[rMGGAC] LiCl(112̄0) surface (space group P6₃/mmc), film thickness 10.6 Å: electron affinity = 0.88 eV
[DFT-HSE06] Sr₂LaRh₄Sb₃ (space group P4̄m2), point defect V(Sb)⁰ (4-fold site), 30 atoms per supercell: DOS within ~0.4 eV of E_F = 0.525 states/eV per atom
[r²SCAN+rVV10] MgScS₂ (space group R3̄m): mean atomic volume = 17.5 Å³ per atom
[HSE12s] Pt₂PdB(100) surface (space group Cmcm), film thickness 6.7 Å: workfunction = 5.14 eV
[OFR2] Y₃NbO₇ (space group C222₁): theoretical bandgap = 2.95 eV
[DFT-r2SCAN] Ni₆Sn₄InBi (space group Amm2): mean Bi–neighbor distance (6 nearest neighbors) = 2.655 Å
[PET-OMAD-S (machine-learned potential)] AgCu₃Zn₄ (space group P4/mmm), point defect Cd(Cu) (site 3 of 3), substitution level 1/12: substitutional energy = 0.62 eV
[BEEF-vdW] RbVBr3, (10-10) film, about 13 Å thick: electron affinity = 2.42 eV